First-principles data

G0W0@ωB97X-D3(BJ)//ωB97X-D3(BJ) predicts that gaseous SiF2(OtBu) (name: (tert-butoxo)difluorosilicon) (remark: not checked against measurements) has a binding energy of occupied level 1 (counted from the highest, with levels of like energy grouped) of 9.3 eV, a binding energy of occupied level 2 (counted from the highest, with levels of like energy grouped) of 11.4 eV, a binding energy of occupied level 3 (counted from the highest, with levels of like energy grouped) of 11.9 eV, a binding energy of occupied level 4 (counted from the highest, with levels of like energy grouped) of 13.2 eV, a binding energy of occupied level 5 (counted from the highest, with levels of like energy grouped) of 13.3 eV and a binding energy of occupied level 6 (counted from the highest, with levels of like energy grouped) of 13.6 eV. G0W0@ωB97X-D3(BJ)//ωB97X-D3(BJ) gives gaseous MgCp(tBu) (name: (tert-butyl)(cyclopentadienyl)magnesium) a binding energy of occupied level 1 (counted from the highest, with levels of like energy grouped) of 7.9 eV. G0W0@ωB97X-D3(BJ)//ωB97X-D3(BJ) predicts that gaseous PH2(NMe2) (name: (dimethylamino)phosphine) has a binding energy of occupied level 1 (counted from the highest, with levels of like energy grouped) of 9.0 eV, a binding energy of occupied level 2 (counted from the highest, with levels of like energy grouped) of 9.8 eV, a binding energy of occupied level 3 (counted from the highest, with levels of like energy grouped) of 13.0 eV, a binding energy of occupied level 4 (counted from the highest, with levels of like energy grouped) of 13.4 eV, a binding energy of occupied level 5 (counted from the highest, with levels of like energy grouped) of 13.5 eV and a binding energy of occupied level 6 (counted from the highest, with levels of like energy grouped) of 14.2 eV. G0W0@ωB97X-D3(BJ)//ωB97X-D3(BJ) predicts that gaseous HfF4 (name: hafnium tetrafluoride) (remark: not checked against measurements) has a binding energy of occupied level 1 (counted from the highest, with levels of like energy grouped) of 15.4 eV, a binding energy of occupied level 2 (counted from the highest, with levels of like energy grouped) of 16.5 eV, a binding energy of occupied level 3 (counted from the highest, with levels of like energy grouped) of 16.6 eV and a binding energy of occupied level 4 (counted from the highest, with levels of like energy grouped) of 36.6 eV. G0W0@ωB97X-D3(BJ)//ωB97X-D3(BJ) gives gaseous EtSH (name: ethanethiol) a binding energy of occupied level 1 (counted from the highest, with levels of like energy grouped) of 9.3 eV, a binding energy of occupied level 2 (counted from the highest, with levels of like energy grouped) of 11.8 eV, a binding energy of occupied level 3 (counted from the highest, with levels of like energy grouped) of 13.0 eV, a binding energy of occupied level 4 (counted from the highest, with levels of like energy grouped) of 13.6 eV, a binding energy of occupied level 5 (counted from the highest, with levels of like energy grouped) of 14.3 eV and a binding energy of occupied level 6 (counted from the highest, with levels of like energy grouped) of 15.2 eV. G0W0@ωB97X-D3(BJ)//ωB97X-D3(BJ) predicts that gaseous GeHMe2Cl (name: chlorodimethylgermane) has a binding energy of occupied level 1 (counted from the highest, with levels of like energy grouped) of 10.8 eV, a binding energy of occupied level 2 (counted from the highest, with levels of like energy grouped) of 11.0 eV, a binding energy of occupied level 3 (counted from the highest, with levels of like energy grouped) of 12.2 eV, a binding energy of occupied level 4 (counted from the highest, with levels of like energy grouped) of 12.6 eV, a binding energy of occupied level 5 (counted from the highest, with levels of like energy grouped) of 14.5 eV and a binding energy of occupied level 6 (counted from the highest, with levels of like energy grouped) of 15.0 eV. G0W0@ωB97X-D3(BJ)//ωB97X-D3(BJ) gives gaseous HfI(NMe2)3 (name: tris(dimethylamido)iodohafnium) (remark: not checked against measurements) a binding energy of occupied level 1 (counted from the highest, with levels of like energy grouped) of 8.5 eV, a binding energy of occupied level 2 (counted from the highest, with levels of like energy grouped) of 8.6 eV, a binding energy of occupied level 3 (counted from the highest, with levels of like energy grouped) of 9.3 eV, a binding energy of occupied level 4 (counted from the highest, with levels of like energy grouped) of 10.1 eV, a binding energy of occupied level 5 (counted from the highest, with levels of like energy grouped) of 11.4 eV and a binding energy of occupied level 6 (counted from the highest, with levels of like energy grouped) of 13.2 eV. G0W0@ωB97X-D3(BJ)//ωB97X-D3(BJ) predicts that gaseous GeMe(vinyl) (name: methyl(vinyl)germanium) has a binding energy of occupied level 1 (counted from the highest, with levels of like energy grouped) of 8.4 eV, a binding energy of occupied level 2 (counted from the highest, with levels of like energy grouped) of 10.4 eV, a binding energy of occupied level 3 (counted from the highest, with levels of like energy grouped) of 13.6 eV, a binding energy of occupied level 4 (counted from the highest, with levels of like energy grouped) of 14.1 eV, a binding energy of occupied level 5 (counted from the highest, with levels of like energy grouped) of 15.2 eV and a binding energy of occupied level 6 (counted from the highest, with levels of like energy grouped) of 16.4 eV. G0W0@ωB97X-D3(BJ)//ωB97X-D3(BJ) gives gaseous RhOBr2 (name: dibromooxorhodium) (remark: not checked against measurements) a binding energy of occupied level 1 (counted from the highest, with levels of like energy grouped) of 10.0 eV, a binding energy of occupied level 2 (counted from the highest, with levels of like energy grouped) of 10.2 eV, a binding energy of occupied level 3 (counted from the highest, with levels of like energy grouped) of 10.3 eV, a binding energy of occupied level 4 (counted from the highest, with levels of like energy grouped) of 10.5 eV, a binding energy of occupied level 5 (counted from the highest, with levels of like energy grouped) of 10.7 eV and a binding energy of occupied level 6 (counted from the highest, with levels of like energy grouped) of 11.0 eV. G0W0@ωB97X-D3(BJ)//ωB97X-D3(BJ) gives gaseous SiCl3(OSiH3) (name: trichloro(siloxy)silane) a binding energy of occupied level 1 (counted from the highest, with levels of like energy grouped) of 12.0 eV, a binding energy of occupied level 2 (counted from the highest, with levels of like energy grouped) of 12.1 eV, a binding energy of occupied level 3 (counted from the highest, with levels of like energy grouped) of 12.6 eV, a binding energy of occupied level 4 (counted from the highest, with levels of like energy grouped) of 13.1 eV, a binding energy of occupied level 5 (counted from the highest, with levels of like energy grouped) of 14.2 eV and a binding energy of occupied level 6 (counted from the highest, with levels of like energy grouped) of 15.6 eV. G0W0@ωB97X-D3(BJ)//ωB97X-D3(BJ) gives gaseous TiMeF2 (name: difluoro(methyl)titanium) (remark: not checked against measurements) a binding energy of occupied level 1 (counted from the highest, with levels of like energy grouped) of 8.9 eV, a binding energy of occupied level 2 (counted from the highest, with levels of like energy grouped) of 10.5 eV, a binding energy of occupied level 3 (counted from the highest, with levels of like energy grouped) of 10.6 eV, a binding energy of occupied level 4 (counted from the highest, with levels of like energy grouped) of 14.2 eV, a binding energy of occupied level 5 (counted from the highest, with levels of like energy grouped) of 14.2 eV and a binding energy of occupied level 6 (counted from the highest, with levels of like energy grouped) of 14.7 eV. G0W0@ωB97X-D3(BJ)//ωB97X-D3(BJ) predicts that gaseous B(AsH3) (name: (arsine)boron) (remark: not checked against measurements) has a binding energy of occupied level 1 (counted from the highest, with levels of like energy grouped) of 7.0 eV, a binding energy of occupied level 2 (counted from the highest, with levels of like energy grouped) of 8.8 eV, a binding energy of occupied level 3 (counted from the highest, with levels of like energy grouped) of 9.4 eV, a binding energy of occupied level 4 (counted from the highest, with levels of like energy grouped) of 13.5 eV, a binding energy of occupied level 5 (counted from the highest, with levels of like energy grouped) of 14.0 eV and a binding energy of occupied level 6 (counted from the highest, with levels of like energy grouped) of 14.3 eV. G0W0@ωB97X-D3(BJ)//ωB97X-D3(BJ) predicts that gaseous TiH3Cl (name: chlorotrihydridotitanium) (remark: not checked against measurements) has a binding energy of occupied level 1 (counted from the highest, with levels of like energy grouped) of 11.6 eV, a binding energy of occupied level 2 (counted from the highest, with levels of like energy grouped) of 12.2 eV, a binding energy of occupied level 3 (counted from the highest, with levels of like energy grouped) of 12.6 eV, a binding energy of occupied level 4 (counted from the highest, with levels of like energy grouped) of 13.6 eV and a binding energy of occupied level 5 (counted from the highest, with levels of like energy grouped) of 24.8 eV. G0W0@ωB97X-D3(BJ)//ωB97X-D3(BJ) gives gaseous WCp(CO) (name: carbonyl(cyclopentadienyl)tungsten) (remark: not checked against measurements; a ground state's spin is unsure) a binding energy of occupied level 1 (counted from the highest, with levels of like energy grouped) of 7.1 eV, a binding energy of occupied level 2 (counted from the highest, with levels of like energy grouped) of 8.0 eV, a binding energy of occupied level 3 (counted from the highest, with levels of like energy grouped) of 8.2 eV, a binding energy of occupied level 4 (counted from the highest, with levels of like energy grouped) of 9.8 eV, a binding energy of occupied level 5 (counted from the highest, with levels of like energy grouped) of 10.5 eV and a binding energy of occupied level 6 (counted from the highest, with levels of like energy grouped) of 13.1 eV. G0W0@ωB97X-D3(BJ)//ωB97X-D3(BJ) gives gaseous FeOCl (name: chlorooxoiron) (remark: not checked against measurements; a ground state's spin is unsure) a binding energy of occupied level 1 (counted from the highest, with levels of like energy grouped) of 11.3 eV, a binding energy of occupied level 2 (counted from the highest, with levels of like energy grouped) of 11.4 eV, a binding energy of occupied level 3 (counted from the highest, with levels of like energy grouped) of 11.7 eV, a binding energy of occupied level 4 (counted from the highest, with levels of like energy grouped) of 12.0 eV, a binding energy of occupied level 5 (counted from the highest, with levels of like energy grouped) of 12.4 eV and a binding energy of occupied level 6 (counted from the highest, with levels of like energy grouped) of 12.4 eV. G0W0@ωB97X-D3(BJ)//ωB97X-D3(BJ) predicts that gaseous ZrF4 (name: zirconium tetrafluoride) (remark: not checked against measurements) has a binding energy of occupied level 1 (counted from the highest, with levels of like energy grouped) of 15.3 eV, a binding energy of occupied level 2 (counted from the highest, with levels of like energy grouped) of 16.1 eV, a binding energy of occupied level 3 (counted from the highest, with levels of like energy grouped) of 16.5 eV, a binding energy of occupied level 4 (counted from the highest, with levels of like energy grouped) of 35.7 eV and a binding energy of occupied level 5 (counted from the highest, with levels of like energy grouped) of 36.7 eV. G0W0@ωB97X-D3(BJ)//ωB97X-D3(BJ) predicts that gaseous MoO2(NMe2)2 (name: bis(dimethylamido)dioxomolybdenum) (remark: not checked against measurements) has a binding energy of occupied level 1 (counted from the highest, with levels of like energy grouped) of 8.5 eV, a binding energy of occupied level 2 (counted from the highest, with levels of like energy grouped) of 9.6 eV, a binding energy of occupied level 3 (counted from the highest, with levels of like energy grouped) of 10.5 eV, a binding energy of occupied level 4 (counted from the highest, with levels of like energy grouped) of 10.9 eV, a binding energy of occupied level 5 (counted from the highest, with levels of like energy grouped) of 11.8 eV and a binding energy of occupied level 6 (counted from the highest, with levels of like energy grouped) of 12.2 eV. G0W0@ωB97X-D3(BJ)//ωB97X-D3(BJ) predicts that gaseous NbBr2 (name: niobium dibromide) (remark: not checked against measurements) has a binding energy of occupied level 1 (counted from the highest, with levels of like energy grouped) of 8.5 eV, a binding energy of occupied level 2 (counted from the highest, with levels of like energy grouped) of 8.7 eV, a binding energy of occupied level 3 (counted from the highest, with levels of like energy grouped) of 11.1 eV, a binding energy of occupied level 4 (counted from the highest, with levels of like energy grouped) of 11.4 eV, a binding energy of occupied level 5 (counted from the highest, with levels of like energy grouped) of 11.5 eV and a binding energy of occupied level 6 (counted from the highest, with levels of like energy grouped) of 12.9 eV. G0W0@ωB97X-D3(BJ)//ωB97X-D3(BJ) predicts that gaseous Zr(NHMe)(NMe2)3 (name: tris(dimethylamido)(methylamido)zirconium) (remark: not checked against measurements) has a binding energy of occupied level 1 (counted from the highest, with levels of like energy grouped) of 7.7 eV, a binding energy of occupied level 2 (counted from the highest, with levels of like energy grouped) of 8.0 eV, a binding energy of occupied level 3 (counted from the highest, with levels of like energy grouped) of 8.3 eV, a binding energy of occupied level 4 (counted from the highest, with levels of like energy grouped) of 8.6 eV, a binding energy of occupied level 5 (counted from the highest, with levels of like energy grouped) of 10.8 eV and a binding energy of occupied level 6 (counted from the highest, with levels of like energy grouped) of 11.2 eV. G0W0@ωB97X-D3(BJ)//ωB97X-D3(BJ) predicts that gaseous GeMe3(CH2Ph) (name: (benzyl)trimethylgermane) has a binding energy of occupied level 1 (counted from the highest, with levels of like energy grouped) of 8.4 eV, a binding energy of occupied level 2 (counted from the highest, with levels of like energy grouped) of 9.0 eV, a binding energy of occupied level 3 (counted from the highest, with levels of like energy grouped) of 10.5 eV, a binding energy of occupied level 4 (counted from the highest, with levels of like energy grouped) of 10.7 eV, a binding energy of occupied level 5 (counted from the highest, with levels of like energy grouped) of 12.0 eV and a binding energy of occupied level 6 (counted from the highest, with levels of like energy grouped) of 12.6 eV.